DFT results

AuAl2 (purple gold) in Fm-3m, migration of a lattice Al atom into a neighboring V_Al site, 3.01 Å jump with fractional vector 0, 0, 0.5 by DFT-PBEsol (remark: not checked against measurements) -> migration barrier 0.96 eV
slab model of the tetragonal Hf0.5Zr0.5O2 (100) surface (P42/nmc, free-standing, 8 cation layers), indexed on a 3.6 × 3.6 × 5.2 Å cell, Hf and Zr in alternate planes, with 3 H2O taken up on each face per 37 Å² cell by one-shot HSE06 on r2SCAN+rVV10 orbitals and geometries (remark: the same calculation in r2SCAN+rVV10 missed its lab check; it may have no barrier to the lower form; rough, as the bare film leaves this phase; only metastable) -> [E(slab + n H2O) − E(bare slab) − n E(H2O)]/n -1.042 eV
a-In–Ga–Zn–O with cation ratio In:Ga:Zn = 1:4:1, O atom (bonded to 1 In and 2 Ga; 2.53 Å from the defect) at interstitial H (charge +1; as a hydroxyl; nearest metals Ga at 2.5 Å, Ga at 2.5 Å, Ga at 2.7 Å, Ga at 2.7 Å and Ga at 2.8 Å) by DFT-r2SCAN (remark: such values missed their lab check; a learned potential made the glass) -> oxygen-17 quadrupolar coupling C_Q 5.60 MHz, EFG tensor asymmetry 0.31
H-covered Si(001)-2×1, band of the rock of BH2 bonded to two Ge (one mode per cell) at the reacting site after the step BH3(g) + H* → BH2* + H2(g) (at a surface Ge atom next to Ge), 2.4 nm² cell by DFT-PBEsol (remark: not checked against measurements; the product may have lower forms; rough, from few k-points) -> IR intensity per cell summed over both in-plane directions 490 km/mol
wurtzite BeO with Mg on 16.7% of the cation sites, stress-free, one quasi-random Be40Mg8O48 cell, single domain by DFT-HSE06 (remark: not checked against measurements) -> piezoelectric charge constant d33 3.6 pm/V, piezoelectric charge constant d31 -1.6 pm/V, piezoelectric charge constant d15 -1.1 pm/V, effective d33,f of a film clamped by its substrate, along c 2.60 pm/V
Mo(110) (clean surface), 1,3-diisopropylimidazol-2-ylidene adsorbed, 1.12 nm² cell by optB88-vdW//r2SCAN+rVV10 (remark: not checked against measurements) -> molecular ΔE_ads (negative for binding) -3.43 eV
ThCr2Si2-type As2BaRh2 in I4/mmm, r2SCAN structure by DFT-PBEsol -> Sharvin conductance per unit area through the (001) plane 0.462 ×10¹⁵ S/m², Sharvin conductance per unit area through the (100) plane 0.514 ×10¹⁵ S/m², Sharvin conductance per unit area through the (110) plane 0.533 ×10¹⁵ S/m², Sharvin conductance per unit area through the (101) plane 0.521 ×10¹⁵ S/m², Sharvin conductance per unit area through the (111) plane 0.536 ×10¹⁵ S/m²
CHCHCHCHCHC on the (111) surface of rhodium by rev-vdW-DF2 -> Bader net charge Q_ads -0.57 e, adsorption-induced work function change at a coverage of one adsorbate per 1.01 nm² -0.89 eV, highest harmonic vibrational frequency of the adsorbate 3033 1/cm
gas-phase dissociative electron attachment e⁻ + Ir(EtCp) → Ir + EtCp⁻ by r2SCAN-D4//ωB97X-D3(BJ) (remark: not checked against measurements; includes a large, rough spin-orbit shift) -> thermodynamic threshold energy at 0 K 1.49 eV
methyl-terminated amorphous SiO2 with residual OH (2.8 Si-CH3 and 1.4 OH per nm²), a model of SiOCH, RuO4 adsorbed on a full inhibitor layer of methanesulfonic acid (bound by MeSO3H + OH* → CH3SO3* + H2O; 0.7 per nm²), 1.45 nm² cell by rev-vdW-DF2//r2SCAN+rVV10 (remark: not checked against measurements; one patch of a glass that a learned potential made; the slab may have a lower form) -> molecular ΔE_ads (negative for binding) -0.40 eV
amorphous InGaZnO4 of low density (5.53 g/cm³), O atom (bonded to 2 In and 2 Zn; 2.64 Å from the defect) at an O vacancy (charge +2; the missing O was bonded to 3 In and 1 Ga; nearest metals Ga at 2.1 Å, In at 2.4 Å, In at 2.4 Å, In at 2.6 Å and In at 3.1 Å) by DFT-r2SCAN (remark: not checked against measurements; a learned potential made the glass; without the cell's charged background, about 0.2 eV higher per unit of positive charge; with the core hole its sign may differ) -> initial-state ΔBE(O 1s) vs. the O mean in the defect-free film 0.20 eV, defect-induced initial-state shift in the O 1s binding energy of the same atom 0.39 eV
AlH3F(ads) → AlH2F(ads) + H(ads) on IrAl(110) with mixed Al/Ir termination by harmonic transition-state theory on rev-vdW-DF2 (remark: this method missed its lab check on barriers; a bond is so stretched that an adsorbate may be little more than its pieces; the barrier may be too low, as DFT didn't follow the whole path) -> log10 of the reverse rate constant in s⁻¹ at 300 °C, per site at unit coverages 6.8
polar o-Hf0.5Zr0.5O2 with 3.12% of the cations replaced by Mg and 1.56% of the O sites left vacant as compensation, (001) film at -1% biaxial strain, one quasi-random Zr16Hf15MgO63 cell, uniform polarization reversal with the polar and spacer layers swapping roles by DFT-r2SCAN (remark: the same calculation in r2SCAN+rVV10 missed its lab check; real films switch at far lower fields) -> ideal coercive field from the steepest point of the switching energy profile, forward 11.8 MV/cm, backward intrinsic coercive field (maximum-slope estimate from the switching path) 9.9 MV/cm
Ru (ruthenium metal) in P63/mmc, free-standing (0001) nanofilm (thickness 1.07 nm), 5 atomic layers, 300 K, current along [11-20] by DFT-r2SCAN (remark: not checked against measurements) -> ballistic conductance normalised to width 24.3 G₀/nm, ballistic Landauer conductance per cross-sectional area G/A 1.77 ×10¹⁵ S/m², per-area ballistic conductance ratio (G/A)/(G/A)_bulk 1.21, ratio of electrical conductivity to that of the bulk for a common constant relaxation time 1.02
gas-phase dissociative ionization e⁻ + BMe3(AsH3) → BMe2(AsH3) + CH3⁺ + 2 e⁻ by PBE0-D3(BJ)//ωB97X-D3(BJ) (remark: not checked against measurements) -> thermodynamic threshold energy at 0 K 13.72 eV
zinc-blende SiGe in F-43m, interstitial B, an ordered alloy, charge -1, Cs symmetry, local vibrational mode: the 4th highest of 5 found about its light atoms, in a phonon gap by DFT-r2SCAN (remark: its lab check passed, but had no case like this; the defect has a further local mode, which wasn't calculated; may depend on the cell's size and k-points) -> ¹¹B→¹⁰B isotope shift of the harmonic frequency for the defect's B atom 1.5 1/cm